DFT results

compound  case  functional  remark  Gibbs free energy at 25 °C of the upper point relative to the lower point (points taken from the ωB97M-V barrier) [kJ/mol]
the aqueous oxidation of the Ge-Si bond of Ge(SiH3)2F-SiH3 (a cluster model of SiGe) by peracetic acid  3 further explicit waters, etchant at 1 mol/L, multistep oxidation  B3LYP-D4/C-PCM  this method missed its lab check; ωB97M-V's barriers for Ge and SiGe are far above those from measured etch rates  74.8
the aqueous cleavage of the Si-C bond of Si(OH)3-CH2Cl (a cluster model of a low-k film, as made or after a plasma) by HF2⁻  3 further explicit waters, etchant at 1 mol/L, associative path  B3LYP-D4/C-PCM  this method missed its lab check  146.8
the aqueous cleavage of the Si-N bond of Si(OH)3-NH2 (a cluster model of silicon nitride) by H2SO4  3 further explicit waters, etchant at 1 mol/L, its parts already together, associative path  B3LYP-D4/C-PCM  this method missed its lab check; ωB97M-V's Si-N barriers are far below those from measured etch rates  19.0
water-induced Ga–N bond scission in aqueous GaCl2(H2O)-NH2 (a molecular model of GaN)  3 further explicit waters, in pure water, hydrolysis  B3LYP-D4/C-PCM  this method missed its lab check; the metal has fewer neighbors than in many solids, so may react far more easily than its film; the metal may hold too few waters; ωB97M-V's barriers on metals are below measured ones  48.8